Simulation summary

At the r²SCAN level, an iodine atom occupying a selenium lattice site (I_Se) in Pb₃S₂Se (space group #139) (1 out of 5) shows a unit cell dimension a of 4.308 Å, a lattice parameter c of 18.26 Å, an avg. dopant–NN distance (6 neighbors) of 3.282 Å and a volumetric strain based on volume per atom of 2.234 %.

At the PBE+D3(BJ) level, a silicon atom occupying a gallium lattice site (Si_Ga) in ordered In₀.₅Ga₀.₅S (space group #186) (25% Si doping, +1.5% biaxial strain in the (0001) plane) shows a unit cell dimension a of 3.777 Å, a lattice parameter c of 15.56 Å, an avg. dopant–NN distance (4 neighbors) of 2.378 Å and a volumetric strain based on volume per atom of -1.066 %.

According to PBE+D3(BJ), an arsenic atom occupying a tellurium lattice site (As_Te) in ordered GaTe₀.₅Se₀.₅ (space group #187) (1 out of 8) has a unit cell dimension a of 3.934 Å, a lattice parameter c of 15.89 Å, an avg. dopant–NN distance (3 neighbors) of 2.430 Å and a volumetric strain based on volume per atom of -2.238 %.

At the GGA-PBEsol level, Ta3Nb5N8 (space group Pm) shows a unit cell dimension a of 5.112 Å, a lattice parameter b of 5.529 Å and a lattice parameter c of 5.911 Å.

According to LDA, Co₃NiSi₈ (space group #65) has a unit cell dimension a of 7.501 Å, a lattice parameter b of 10.59 Å and a lattice parameter c of 3.739 Å.

As measured, AlSb (zincblende, F-43m) has a density of 4.22 g/cm³. According to r²SCAN, wurtzite aluminium antimonide has a unit cell dimension a of 4.358 Å, a lattice parameter c of 7.184 Å, a mass density of 4.180 g/cc, a ⟨dNN⟩ of 2.675 Å and a minimum distance between any two atoms of 2.675 Å.

At the PBE+D3(BJ) level, a tellurium atom occupying a bromine lattice site (Te_Br) (next to 2 Hg) in ordered Cd₀.₅Hg₀.₅Br₂ (space group #115) (1-in-16 doping, with +0.75% equibiaxial strain parallel to (001)) shows a unit cell dimension a of 4.205 Å, a lattice parameter c of 11.30 Å, an avg. dopant–NN distance (2 neighbors) of 2.706 Å and a volumetric strain based on volume per atom of 0.327 %.

At the r²SCAN level, O substituting for N (next to 1 Hf and 5 Ti) in HfTi3N2 (space group Amm2) (1 in 8) shows a unit cell dimension a of 3.084 Å, a lattice parameter b of 7.011 Å, a lattice parameter c of 7.253 Å, an avg. dopant–NN distance (6 neighbors) of 2.120 Å and a volumetric strain based on volume per atom of -0.056 %.

At the PBE+D3(BJ) level, Sb₂SeTe₂ (space group #8) shows a unit cell dimension a of 19.89 Å, a lattice parameter b of 4.186 Å, a lattice parameter c of 7.224 Å and a conventional unit-cell parameter β of 96.83 degrees.

According to GGA-PBE, PbSnSSe (space group R3m) has a unit cell dimension a of 4.258 Å, a lattice parameter c of 20.99 Å, a mass density of 6.606 g/cc, a ⟨dNN⟩ of 2.948 Å and a minimum distance between any two atoms of 2.935 Å.

According to GGA-PBE, Cd substituting for Bi in Cu2BiSb (space group P-6m2) (under -2% of biaxial strain in the (0001) plane, 12.5% Cd) has a unit cell dimension a of 4.224 Å, a lattice parameter c of 5.265 Å, an avg. dopant–NN distance (6 neighbors) of 2.756 Å and a volumetric strain based on volume per atom of -0.969 %.

According to r²SCAN, a gallium atom occupying a tin lattice site (Ga_Sn) (site 2 of 4) in ordered Sn₀.₃₁₂₅Ge₀.₀₆₂₅Si₀.₆₂₅ (space group #3) (1 out of 10) has a unit cell dimension a of 5.736 Å, a lattice parameter b of 11.62 Å, a lattice parameter c of 5.776 Å, an avg. dopant–NN distance (4 neighbors) of 2.440 Å and a volumetric strain based on volume per atom of -1.407 %.

At the GGA-PBE level, InGa₅N₆ (space group #146) shows a unit cell dimension a of 5.682 Å and a lattice parameter c of 15.99 Å.

At the GGA-PBE level, an atomically thin sheet of NbWS₄ shows a unit cell dimension a of 3.276 Å, a lattice parameter b of 5.687 Å and a thickness between the outermost atoms of 3.137 Å.

According to GGA-PBE, an aluminum atom occupying a carbon lattice site (Al_C) in LiC (space group #71) (1-in-16 doping, with -1.5% equibiaxial strain parallel to (100)) has a unit cell dimension a of 3.777 Å, a lattice parameter b of 4.757 Å, a lattice parameter c of 5.286 Å, a d_avg (doped site to nearest atom) of 1.836 Å and a volumetric strain based on volume per atom of 3.315 %.

According to GGA-PBEsol, an antimony atom occupying a selenium lattice site (Sb_Se) (next to 6 Pb) in Pb₃CdSe₂Te₂ (space group #160) (25% Sb doping) has a unit cell dimension a of 4.343 Å, a lattice parameter c of 43.07 Å, an avg. dopant–NN distance (6 neighbors) of 3.106 Å and a volumetric strain based on volume per atom of 0.820 %.

According to GGA-PBE, CaAg₂P₂ (space group #139) has a unit cell dimension a of 4.189 Å, a lattice parameter c of 11.05 Å, a mass density of 5.441 g/cc, a ⟨dNN⟩ of 2.606 Å and a minimum distance between any two atoms of 2.276 Å.

At the r²SCAN level, TaNbCN (space group #25) shows a unit cell dimension a of 2.864 Å, a lattice parameter b of 3.001 Å and a lattice parameter c of 10.37 Å.

According to LDA, a (111)-oriented slab of caesium hexachlorogermanate (Cs₂GeCl₆) (thickness ≈ 11 Å) has a unit cell dimension a of 6.958 Å, a ⟨dNN⟩ of 2.555 Å and a thickness between the outermost atoms of 8.446 Å.

According to GGA-PBEsol, an oxygen atom occupying a nitrogen lattice site (O_N) in molybdenum mononitride (MoN) (space group #194) (25% O doping) has a unit cell dimension a of 2.815 Å, a lattice parameter c of 11.61 Å, an avg. dopant–NN distance (6 neighbors) of 2.273 Å and a volumetric strain based on volume per atom of 1.489 %.

At the GGA-PBEsol level, Y2TaNbO7N (space group P1) (middle pair) shows a unit cell dimension a of 6.661 Å, a lattice parameter b of 6.716 Å, a lattice parameter c of 6.957 Å and a minimum distance between the two nitrogen atoms of 3.292 Å.

At the rVV10 level, WMoO6 (space group Pm) shows a unit cell dimension a of 3.875 Å, a lattice parameter b of 3.746 Å, a lattice parameter c of 7.291 Å, a mass density of 6.062 g/cc, a ⟨dNN⟩ of 1.791 Å and a conventional unit-cell parameter β of 103.4 degrees.

At the GGA-PBE level, a (001)-oriented slab of lanthanum monobismuthide (LaBi) (thickness ≈ 10 Å) shows a unit cell dimension a of 4.707 Å, a ⟨dNN⟩ of 3.277 Å and a thickness between the outermost atoms of 6.755 Å.

At the GGA-PBEsol level, a gallium atom occupying a gold lattice site (Ga_Au) in AgAu₂ (space group #71) (10% Ga doping) shows a unit cell dimension a of 2.835 Å, a lattice parameter b of 4.124 Å, a lattice parameter c of 8.611 Å, an avg. dopant–NN distance (12 neighbors) of 2.855 Å and a volumetric strain based on volume per atom of -0.379 %.